crystal	symmetry	system	theory	remark	result
an extra Tl atom in amorphous Al2O3	-	charge 0, mean over cells' lowest sites	DD-PBE0 on r2SCAN geometries	not checked against measurements; a learned potential made the glass; charge or spin leaves the guest in some cells; an electronic state is unsure	solution energy (against a free Tl atom) 1.09 eV
the aqueous cleavage of the Ga-O bond of [Ga(OH)3-OSi(OH)3]⁻ (a cluster model of a silicate of Ga) by H3PO4	-	3 further explicit waters, etchant at 1 mol/L, a path on which the metal first binds the new group	ωB97M-V/SMD//B3LYP-D4	this method missed its lab check; the metal has fewer neighbors than in many solids, so may react far more easily than its film; the metal may hold too few waters; ωB97M-V's barriers on metals are below measured ones; forms with a further bridge, which can be much lower, were left out	gas-phase electronic part of the Gibbs energy barrier at 25 °C 121.5 kJ/mol; continuum solvation part of the Gibbs energy barrier at 25 °C -80.6 kJ/mol; zero-point part of the Gibbs energy barrier at 25 °C -6.6 kJ/mol; thermal enthalpy part of the Gibbs energy barrier at 25 °C -1.9 kJ/mol; entropic (-TΔS) part of the Gibbs energy barrier at 25 °C 4.2 kJ/mol
hydrogen-covered InN(0001)	-	reaction Zn(C2H5)2(g) + H* → ZnC2H5* + C2H6(g) (exchange with a surface group; the molecule's C atom bonds to the surface group's H atom, and the rest of the molecule stays on the surface) at a surface In atom, θ(H) = 3/4, in-plane cell area 1.30 nm²	r2SCAN+rVV10	not checked against measurements	adsorption energy before reaction (negative if bound) -1.18 eV; reaction energy (from the separated reactants to the separated products) -1.52 eV
gaseous PtCpMe3	-	name: (cyclopentadienyl)trimethylplatinum	binary-encounter-Bethe (BEB) theory on G0W0 levels//ωB97X-D3(BJ)	not checked against measurements	total electron-impact ionization cross section at 10 eV 0.819 Å²; total electron-impact ionization cross section at 12 eV 2.36 Å²; total electron-impact ionization cross section at 15 eV 5.87 Å²; total electron-impact ionization cross section at 20 eV 12.5 Å²; total electron-impact ionization cross section at 30 eV 21.8 Å²; total electron-impact ionization cross section at 50 eV 28.9 Å²
regular Si-O bond near the SiO<sub>2</sub>/4H-SiC(11-20) interface	-	0.2 Å into the 4H-SiC from interface 1, total charge 0, reaction: Si-O + H2O → Si-OH + H-O	r²SCAN	one path at one site in one model; may include a change elsewhere in the stack; the products have a lower arrangement; not checked against measurements	reverse barrier 1.45 eV; reaction energy (final less initial state) 2.02 eV
m-hafnium(IV) oxide	-	N–N complex (N<sub>O</sub>–N<sub>O</sub>), ground-state configuration in each charge state	DD-r2SCAN	not checked against measurements	lowest principal value of the elastic dipole (positive if it expands the crystal) (charge +4, Fermi level at the valence band top) 1.8 eV; middle principal value of the elastic dipole (positive if it expands the crystal) (charge +4, Fermi level at the valence band top) 12.6 eV; highest principal value of the elastic dipole (positive if it expands the crystal) (charge +4, Fermi level at the valence band top) 20.0 eV
3C-SiC	F-43m	Co on Si's site, 3C polytype, charge -1, spin 2, about D2d symmetry, nucleus: Si with 4 C at 1.85 to 1.89 Å, 3.08 Å from the atom with the most spin, mean of 8 alike	HSE06	-	net spin on the atom (in its Voronoi cell) 0.015 electrons; net s spin on the atom (in its PAW sphere) 0.001 electrons; net p spin on the atom (in its PAW sphere) 0.001 electrons; net d spin on the atom (in its PAW sphere) 0.006 electrons
reaction Sc(Me-amd)3(g) + SiH3N(CH3)2(g) → ScSi(s) + CH3NCH2(g) + 3 C2H4(g) + 6 HCN(g) + 13/2 H2(g)	-	Me-amd: N,N'-dimethylacetamidinate	optB88-vdW//rev-vdW-DF2	this method missed its lab check, putting depositions too far uphill	electronic reaction energy 15.70 eV; reaction free energy with each gas at 1 bar (200 °C) 4.06 eV; reaction free energy with each gas at 1 bar (300 °C) 2.02 eV; reaction free energy with each gas at 1 bar (400 °C) -0.01 eV
Co in place of Ti at the (113) twin boundary in C54-phase TiSi<sub>2</sub>	-	coverage of 1.4 solute atoms per nm², with c the longest axis and a the shortest	r²SCAN	-	shortest Co-Si distance 2.28 Å; Bader charge of the Co solute -0.60 e; expansion normal to the boundary, relative to the clean one -0.05 Å
shorted capacitor of wurtzite Al0.67Sc0.33N (0001) on Al(111) and under Ru(0001)	-	8 cation planes thick, ordered alloy with zigzag chains of the rarer cation, fcc Al and hcp Ru strained to fit the film, abrupt single-domain model, polarized away from the top interface	TASK on r2SCAN+rVV10 geometries	not checked against measurements	out-of-plane electric field in the film (negative if it opposes the polarization) -1.7 MV/cm
wurtzite ZnO with Li on 4.17% of the cation sites and compensating vacancies on 2.08% of the O sites	-	stress-free, one quasi-random Zn46Li2O47 cell, lowest unconstrained path found for polarization reversal in 48 formula units	r2SCAN+rVV10	not checked against measurements	switching barrier 57.3 meV per formula unit
dissociation of adsorbed NH<sub>3</sub> to adsorbed NH<sub>2</sub> and H on Ir(211) with 1.6 preadsorbed acetylacetonate ligands per nm²	-	1.82 nm² cell, acac: acetylacetonate	harmonic transition-state theory on r2SCAN+rVV10//rev-vdW-DF2	the same calculation in rev-vdW-DF2 missed its lab check on clean surfaces' barriers; the layer has a lower arrangement that the search missed; counts from the reactant's rearranged layer; the search may have missed a lower arrangement of the layer	log10 of the backward rate constant in s⁻¹ (300 °C, per site at unit coverages) -1.1